Calculated properties

DFT (r2SCAN) predicts that the (20-21) surface of CoPdSi (space group P-62m) has a surface energy per unit area of 1.7 J/m2.

DFT (r2SCAN) predicts that the (1 1 0) tetragonal Al2GeS surface (space group I-42d) has a surface energy per unit area of 0.8 J/m2.